DFT results

compound	space group	system	functional	remark	result
near-interfacial O_i defect in the SiO₂-on-4H-SiC(11̄00) structure	-	5.5 Å into the 4H-SiC from interface 2, bonded to 1 C + 1 Si at charge 0, bonded to 4 Si at charge -2	HSE06	one site in one model; one charge is only metastable; this method missed its lab check	vertical level above valence band of 4H-SiC (charge -1 to 0) 3.08 eV; relaxation energy after the vertical transition (charge -1 to 0) 0.40 eV; mass-weighted displacement ΔQ between the charge states (0/-1) 0.9 amu^½ Å
4H-silicon carbide	P6₃mc	nearest-neighbor Cl_C–P_Si pair, 4H polytype, charge +2, Cs symmetry, local vibrational mode: the 3rd highest of 3, mostly of atoms other than the defect's P, in a phonon gap	HSE06 at r2SCAN's lattice	its lab check passed, but had no case like this	harmonic wavenumber 677 cm-1
monoclinic HfO₂(1̄11) hydroxylated to 2.3 bridged and 2.3 terminal OH groups/nm²	-	surface O atom (bonded to Hf, and to Hf of the adsorbate; 0.1 Å above the adsorbate-free surface's top heavy atom) beside reacted Hf(NEt2)4 (turned into C16H41HfN4 (with H from the slab, on O)), coverage 0.57 per nm²	r2SCAN+rVV10	other products may be lower	bond length O-Hf 1.94 Å; bond length O-Hf (to the adsorbate) 2.01 Å
OH-terminated α-cristobalite SiO₂(101) with 4.9 single Si-OH groups per nm²	-	band of the Hf-O stretch of O bonded to C and Hf (mixed with the O-C stretch of CH3 bonded to O; 2 modes per cell) at the reacting site before the step O-Hf(OMe)3* + H2S → O-Hf(OMe)2(SH)* + MeOH (earlier: Hf(OMe)4 monomer binds at O-H and loses OMe as MeOH), 1.6 nm² cell	PBEsol	not checked against measurements; less sure, as it couples to atoms that were held	infrared intensity (per cell, field normal to the surface) 30 km/mol